DFT results

Task: estimate the BEEF-vdW result for a (001) slab of Mo₂Ge₃ [C2/m] (8.0 Å film).
Answer: work function 4.76 eV

Task: estimate the HSEsol+SOC result for a (11-20) slab of ZnAgHf [P-6m2] (11.3 Å film).
Answer: work function 4.54 eV

Q: What does LDA give for a (10-10) slab of Zn₂Ni₂Ge [P-3m1] (10.2 Å film)?
A: The work function is 4.55 eV.

Q: What does TASK give for a (101) slab of Cu₃Ag₇ [P4/mmm] (8.5 Å film)?
A: The work function is 3.70 eV.

Q: What does LDA give for a (11-20) slab of ZnIr₃ [P-6m2] (8.2 Å film)?
A: The work function is 4.79 eV.

Q: What does HSE06 give for a (100) slab of Sn₂CdTe₃ [I4/mmm] (6.6 Å film) (remark: doubtful: this k-mesh is coarse for a metal)?
A: The work function is 4.37 eV.

Q: What does r2SCAN give for a (001) film of Hf2O (about 8 Å thick, with Zr for the outermost Hf)?
A: The work function is 3.22 eV.

Q: What does HSEsol give for a (001) slab of Ag₂PO₄ [Fddd] (5.9 Å film)?
A: The work function is 8.32 eV.

Q: What does r²SCAN+SOC give for a (11-20) slab of Sn₂Pd₄ScY [R-3m] (9.3 Å film)?
A: The work function is 3.73 eV.

Task: estimate the HSE12 result for a (001) slab of La₂Sb [Pnma] (5.2 Å film).
Answer: work function 2.81 eV

Task: estimate the SCAN+rVV10 result for the (100) surface of HfTi3P2 [I4mm] (7.2 Å film).
Answer: work function 3.85 eV

Q: What does PBEsol give for a (311) slab of fluorite-type platinum dialuminide [Fm-3m] (14.2 Å film)?
A: The work function is 4.43 eV.